Computed values

compound	symmetry	system	functional	result
In5AlAs3Bi3	P3m1	-1% uniaxial strain along [11-20]	DFT (PBEsol)	E_strain 0.412 meV/atom; uniaxial stress (tension positive) -0.492 GPa
wurtzite indium monoantimonide	-	under uniaxial strain of +0.75% in the [0001] direction	DFT-LDA	E_strain 0.480 meV/atom; uniaxial stress (tension positive) 0.604 GPa
B4N3P	Cm, No. 8	-1.5% isotropic strain within the (001) plane	DFT (PBEsol)	E_strain 7.439 meV/atom; mean in-plane normal stress in the tension-positive convention -11.09 GPa
delafossite copper indium oxide	R-3m, No. 166	+1% axial strain along [0001] at fixed cross-section	r2SCAN-L	E_strain 1.010 meV/atom; uniaxial stress (tension positive) 3.134 GPa